Formula & Symmetry & System & Method & Scalar surface stress ½ Tr f (positive if tensile) [N/m] \\
\hline
silver subfluoride (Ag2F) & P-3m1 & (0001) surface, ending in half a plane of F over Ag & r²SCAN & -0.2 \\
Cs2P3 & Fmmm, #69 & (110) facet, Cs-terminated, with 2 P beneath & r2SCAN+rVV10 & 0.2 \\
CaPtAl & Pnma, #62 & (100) facet, Ca-terminated, with Al beneath & r²SCAN & 1.9 \\
cinnabar (HgS) & - & (10-12) facet, S-terminated, with Hg beneath & r2SCAN+rVV10 & 0.1 \\
Pd5Te & C2/m & (001) surface, ending in half a plane of Te over Pd & r²SCAN & 2.4 \\
takedaite (Ca3(BO3)2) & - & (10-11) facet, O-terminated, with CaBO beneath & r²SCAN & 0.1 \\
Ca13Rh2 & P-1, #2 & (132) facet, Ca13Rh2-terminated, with Ca13Rh2 beneath & r²SCAN & 0.3 \\
TlF & Pbcm, #57 & (001) facet, TlF-terminated, with TlF beneath & r2SCAN+rVV10 & 0.3 \\
CrB4 & Immm, #71 & (110) facet, terminated by 2 B, with Cr beneath & r²SCAN & 0.1 \\
SrMg4Au & Pmma & (101) surface, ending in half a plane of Mg over Sr & r²SCAN & 0.5 \\
Gd2CuO4 & Cmce, #64 & (311) facet, terminated by a half-occupied layer of O, with 2 O and Gd2O beneath & r²SCAN & 1.8 \\
anti-K2NiF4-type K4OBr2 & - & (001) facet, K-terminated, with Br beneath & r2SCAN+rVV10 & 0.1 \\
C49 HfSi2 & Cmcm, #63 & (021) facet, Si-terminated, with Si and Hf beneath & r²SCAN & 1.9 \\
Zr5Ga2C3 & R-3m, #166 & (01-12) facet, Ga-terminated, with Zr, Zr, C and ZrC beneath & r²SCAN & 1.3 \\
Cu2MnAl Heusler alloy & Fm-3m, #225 & (111) facet, terminated by a half-occupied layer of Mn, with Cu beneath & r²SCAN & 1.1 \\
CuSi64 & R-3m, #166 & (01-12) facet, terminated by 16 Si, with 16 Si and Cu beneath & r²SCAN & 0.4 \\
ZrSe3 & Cmcm & (110) surface, ending in Se over Zr & r2SCAN+rVV10 & 0.3 \\
Mn3Al5 & I4/mmm & (114) surface, ending in Mn3Al5 over Mn3Al5 & r²SCAN & 1.5 \\
Ti2CrRh & P4/mmm, #123 & (001) facet, terminated by a half-occupied layer of Rh, with Ti beneath & r²SCAN & 1.6 \\
brannerite-type MgV2O6 & C2/m & (001) surface, ending in O over V & r²SCAN & 3.5 \\
SrYBS4 & P2_1/m, #11 & (001) facet, Sr-terminated, with S beneath & r²SCAN & 0.5 \\
Cr5S8 & C2/m & (11-1) surface, ending in S over S and Cr & r²SCAN & 0.9 \\
SmCo2In & Pmma, #51 & (001) facet, In-terminated, with Sm beneath & r²SCAN & 0.5 \\
NaZr2AsTe2 & R-3m, #166 & (01-12) facet, Te-terminated, with Zr beneath & r2SCAN+rVV10 & 0.7 \\
Tb5Sb3 & P6_3/mcm, #193 & (10-10) facet, Sb-terminated, with Tb beneath & r2SCAN+rVV10 & 1.4 \\
V6SiSb & Pm-3, #200 & (110) facet, terminated by a half-occupied layer of V, with V beneath & r²SCAN & 0.6 \\
BaAg2Te2 & Pnma, #62 & (001) facet, BaTe-terminated, with Ag beneath & r2SCAN+rVV10 & -0.7 \\
vacancy-ordered double perovskite Cs2TeBr6 & - & (110) facet, terminated by a half-occupied layer of Br, with Cs2TeBr2 beneath & r2SCAN+rVV10 & 0.0 \\
A15 V3Ga & Pm-3n & (111) surface, ending in half a plane of Ga over 3 V & r²SCAN & 1.0 \\
BaLa2Ta2N6 & I4/mmm & (101) surface, ending in TaN over N & r²SCAN & 2.3 \\
CoSnF6 & R-3, #148 & (01-12) facet, terminated by a half-occupied layer of F, with 2 F and CoSn beneath & r2SCAN+U & 0.2 \\
Yb2Sn & P63/mmc & (0001) surface, ending in half a plane of Yb over YbSn & r²SCAN & 0.3 \\